Simulation summary

When RhCl(CO)<sub>2</sub>* dissociation into RhCl(CO)* and CO* on B-precovered Rh(211) (10.3 B/nm²) (simulation cell of 1.07 nm² in the surface plane) is calculated with rev-vdW-DF2, the length of the breaking Rh-C bond in the transition state is 2.65 Å, the magnitude of the TS imaginary frequency with the slab atoms held fixed is 82 cm⁻¹, the total net Bader charge of the adsorbed species in the TS geometry is -0.70 e and the zero-point energy correction to the forward activation energy is -0.01 eV.